Computed values

r²SCAN ΔSCF gives a Zn atom (neighbours O at 1.94, 1.98 and 2.00 Å; H at 1.64 Å; nearest metal Zn at 2.74 Å; 1.64 Å from the defect) at an O vacancy holding one H (charge -1; as H on metal; the missing O was bonded to 2 In and 2 Zn; nearest metals Zn at 1.9 Å, In at 1.9 Å, Zn at 2.1 Å, In at 2.4 Å and Zn at 2.7 Å) in amorphous ternary oxide containing indium and zinc in a mole ratio of 1 to 3 (remark: not checked against measurements; a learned potential made the glass; it may ionize in a larger cell; metals trap two of the electrons, and in HSE06 such forms are almost never as stable as charge +1; without the cell's charged background, about 0.2 eV higher per unit of positive charge) a core-level Zn 2p binding-energy shift (relative to its element's mean in the defect-free film) of -0.21 eV.